First-principles data

Formula, Symmetry, Method, Remark, Result
orthorhombic K2CuVSe4 (potassium copper vanadium selenide), Fddd, r2SCAN+rVV10, -, 44 component of the elastic stiffness tensor in Voigt notation 5.4 GPa; 55 component of the elastic stiffness tensor in Voigt notation 7.4 GPa; 66 component of the elastic stiffness tensor in Voigt notation 17.1 GPa
hexagonal Hf2TiZn6 intermetallic, P6/mmm, r²SCAN, "metallic, and in good metals electrons carry most of the heat", B/G ratio 1.53; longitudinal sound velocity 4.90 km s⁻¹; speed of sound (transverse waves) 2.90 km s⁻¹; v_m 3.21 km s⁻¹; T_Debye 379 K; lower limit of lattice thermal conductivity 0.94 W m⁻¹ K⁻¹
orthorhombic Rh4Pt intermetallic, Immm, r²SCAN, -, plasma frequency ω_p 8.61 eV; Fermi velocity v_F (rms) 5.43 ×10⁵ m/s; figure of merit ρ_0λ 3.84 ×10⁻¹⁶ Ω m²; minimum plasma frequency 8.22 eV; highest plasma frequency ω_p in any direction 8.96 eV; resistivity scaling figure of merit ρλ for the best axis 3.50 ×10⁻¹⁶ Ω m²
tetragonal Ti2Rh3Zn intermetallic, P4/mmm, r²SCAN, -, reflectance trough wavelength 620 nm; R_min at the reflectivity dip 46 %